[r2SCAN] Ti substituting for Al at the Σ5 (210)[001] symmetric tilt grain boundary in L12 Al3Sc, substituting on the most compressed Al site, one solute atom per 1.12 nm² (remark: not checked against measurements): segregation energy from a substitutional site in bulk Al3Sc (negative if bound) = -0.32 eV